1. SnZrSe₄ (space group P3̄m1), wavelength: 780, thickness: 2000, diameter: 20, bias: 3, gap: HSE06, bands: semilocal: a photodiode's simulation (drift-diffusion, with HSE06's gap and AMSET on r²SCAN's bands) quantum efficiency at 780 nm 0.00 %, bandwidth-efficiency product 0.00 GHz